DFT-HSE06 run on O-deficient site (V_O) with added H close to the a-La2O3/a-SiO2 interface, in the amorphous La2O3, 0.5 Å away from interface 1 (remark: one site in one model; a metastable level; the passivant doesn't stay bonded at the defect; includes a wider rearrangement of the stack; an unsure charge correction; this method missed its lab check) finished: E(+2/+1) − E_V, with E_V of amorphous La2O3 = 1.66 eV
r2SCAN+rVV10 run on w-Al0.500Zn0.250Hf0.250N with a 180° domain wall on (10-10), inversion domain boundary of zigzag IDB* type, one randomly generated alloy arrangement with 216 sites finished: unit-cell edge a of a single domain = 3.272 Å, c (single domain) = 5.073 Å
r2SCAN+rVV10 run on Sr-Ti co-doped wurtzite GaN with 4.17% Sr and 4.17% Ti on the cation sites, σ = 0, Ga44Sr2Ti2N48 SQS (one configuration), homogeneous P reversal, wurtzite → h-BN-like → inverted wurtzite finished: average anion displacement relative to the cations = 1.275 Å, effective anion charge averaged over the switching path = -2.98 e
harmonic transition-state theory on RPBE//rev-vdW-DF2 run on dissociation of adsorbed SiCl4 into adsorbed SiCl3 and Cl on the O-covered, Si-terminated Mo3Si(110) surface (16.3 O nm⁻²), surface cell area 1.35 nm² (remark: the surface itself rearranges; the layer rearranges into a lower form than its reference; the barrier may be too high, as the path starts above the reactants' lowest state; counts from the reactant's rearranged layer; the top may be too high, as its layer is in a higher form than the reactant's; the search may have missed a lower arrangement of the layer; may include a further rebuilding of the surface; the barrier may be too low, as DFT didn't follow the whole path; a lower path may have been missed; may be too fast, as any rise to the separated fragments isn't counted; the reactant is unbound in this method, so this means little) finished: log10 of the forward rate constant in s⁻¹ at 200 °C = -6.6, log10 of the forward rate constant in s⁻¹ at 300 °C = -3.2, log10 of the forward rate constant in s⁻¹ at 400 °C = -0.8
r2SCAN+rVV10 run on Mn_3 on TiN(111):NH, with NH in all sites of the next N layer (remark: an idealized termination; this method missed its lab check; reactions weren't searched for, so a lower one may exist) finished: energy difference E(surface bonds broken) − E(lowest intact form) = -1.85 eV
PBEsol on r2SCAN+rVV10 geometries run on shorted capacitor of polar (Pca21) Hf0.5Zr0.5O2 (001) on Ti-ended TiN(111) and under Nb-ended NbN(111), 8 cation planes thick, ordered alloy, rock-salt TiN and rock-salt NbN strained to fit the film, abrupt single-domain model, polarization counted from cubic fluorite, polarized away from the top interface (remark: the same calculation in HSE06 missed its lab check; an electrode reconstructed; the film became distorted at an interface) finished: electron barrier Φ_e at the interface with negative bound polarization charge = 0.83 eV, electron Schottky barrier height with polarization pointing toward the interface = 0.33 eV, hole injection barrier at the electrode from which the polarization points away = 3.18 eV, Φ_p (P pointing toward the interface) = 3.69 eV
DFT-r2SCAN run on GaSb in F-43m, [111] compression with full transverse and shear relaxation (remark: past the first instability in r2SCAN) finished: d_min(Ga–Sb) at peak stress (neighbor pairs of the unstrained lattice) = 2.54 Å, largest separation of initially neighbouring gallium and antimony atoms at the highest stress reached = 2.67 Å
r2SCAN+rVV10 on r2SCAN geometries run on Ru_i in amorphous SrTiO3, charge state q = +2, electron chemical potential at midgap, average over the cells' most stable sites (remark: not checked against measurements; a learned potential made the glass) finished: dissolution energy relative to bulk Ru = 1.57 eV, insertion energy relative to an isolated Ru atom = -5.10 eV
r2SCAN+rVV10 with HSE06 band edges + a hydrogenic model with r2SCAN's band mass run on In3AlAs4 in P-43m, Se on As's site, an ordered alloy (remark: spin-orbit coupling matters here, and is left out; this method missed its lab check) finished: E(+/0) - E_VBM = 1.03 eV, E_CBM - E(+/0) = 0.00 eV
DFT-HSE06 run on tetragonal O3SrTi, Cd-for-Ti substitution, charge -1, spin 1/2, about C1 symmetry, nucleus: O with 1 Ti at 1.91 Å, 1 Cd at 2.22 Å and 2 Sr at 2.45 to 2.51 Å, 2.24 Å from the atom with the most spin (remark: this charge is never the stable one; some of the distortion may be the host's own) finished: ¹⁷O principal hyperfine coupling constant (smallest in magnitude) = 24.0 MHz, ¹⁷O A-tensor eigenvalue of intermediate magnitude = 24.9 MHz, ¹⁷O A-tensor eigenvalue of largest magnitude = -181 MHz, core-polarisation term of the isotropic ¹⁷O HFCC = 59.3 MHz
harmonic transition-state theory on r2SCAN+rVV10//rev-vdW-DF2 run on the reaction MoCp(CO)2(NO)* → MoCp(CO)(NO)* + CO* on Mo(110) precovered with 6.8 O per nm², 1.75 nm² cell (remark: the same calculation in rev-vdW-DF2 missed its lab check on clean surfaces' barriers; an adsorbed state may be short-lived; the barrier may be too high, as the path starts above the reactants' lowest state; may be too fast, as any rise to the separated fragments isn't counted) finished: log10 of the forward rate constant in s⁻¹ at 200 °C = 4.6, log10 of the forward rate constant in s⁻¹ at 300 °C = 6.2, log10 of the forward rate constant in s⁻¹ at 400 °C = 7.3
HSE06 on r2SCAN+rVV10 geometries run on non-polar orthorhombic (Pbcn) HfO2 with Y on 6.25% of the cation sites and V on 6.25% of the cation sites, stress-free, one quasi-random Hf28Y2V2O64 cell (remark: not checked against measurements) finished: calculated electronic band gap (counting any defect levels) = 3.67 eV